r2SCAN+rVV10 predicts that monoclinic Sm₂YIn₃Te₆ (No. 12) has an Y–Te nearest-neighbor distance of 3.09 angstrom, a Sm–Te nearest-neighbor distance of 3.13 angstrom and an In–Te nearest-neighbor distance of 3.36 angstrom.
DFT-HSE06 gives tetragonal tantalum oxytrifluoride (No. 136) a calculated E_g^dir of 5.82 eV, a calculated band gap with SOC of 5.65 eV and a calculated minimum direct band gap with spin-orbit coupling of 5.80 eV.
DFT-r2SCAN predicts that orthorhombic CaPdAs₂ (No. 63) has a Pd–As nearest-neighbor distance of 2.46 angstrom and a Ca–As nearest-neighbor distance of 3.14 angstrom.
r2SCAN+U predicts that Ce(OH)2F (P21/m) has a calculated E_g^dir of 1.99 eV.
DFT-r2SCAN gives orthorhombic ordered Ba₀.₅Sr₀.₅In₂ (No. 44) an imaginary part of the interband dielectric function at 0.5 eV of 28, an imaginary part of the interband dielectric function at 0.75 eV of 28, an imaginary part of the interband dielectric function at 1 eV of 24, an imaginary part of the interband dielectric function at 1.25 eV of 27, an imaginary part of the interband dielectric function at 1.5 eV of 27 and an imaginary part of the interband dielectric function at 2 eV of 36.
DFT-r2SCAN predicts that orthorhombic Fe₂Ni₃Rh₃ (No. 47) has a DOS at the Fermi level of 0.65 per eV per atom.
DFT-r2SCAN predicts that monoclinic Cu₃Ag (No. 12) has a Bader volume averaged over Cu sites of 12.0 Å3 and a Bader volume averaged over Ag sites of 15.7 Å3.
r2SCAN+rVV10 predicts that rhombohedral SrHgAl₂Br₈ (No. 148) has a m_e* of 0.58 m0.
DFT-HSE06 predicts that NiTi3V2(PO4)6 (R3) has a largest unsigned sphere-projected magnetic moment among vanadium sites of 2.31 μB and a largest unsigned sphere-projected magnetic moment among nickel sites of 1.74 μB.
DFT-r2SCAN gives WFe14Al (P4/mmm) a relative change in magnetic moment per unit volumetric strain, (dM/M)/(dV/V) of 0.76 and a B of 174 GPa.
DFT-r2SCAN gives monoclinic tin(II) metaphosphate (No. 9) a Bader volume averaged over Sn sites of 25.6 Å3, a Bader volume averaged over P sites of 3.0 Å3 and a Bader volume averaged over O sites of 17.4 Å3.
r2SCAN+rVV10 predicts that antimony-121 Mössbauer spectra of tetragonal PuSbTe (No. 129) has a chemical isomer shift of antimony with respect to InSb of -1.00 mm/s, an e²qQ for Sb of 17.49 mm/s, an EFG tensor eigenvalue V_zz for Sb of -39.9 ×10²¹ V/m² and an EFG asymmetry parameter η at the Sb site of 0.00.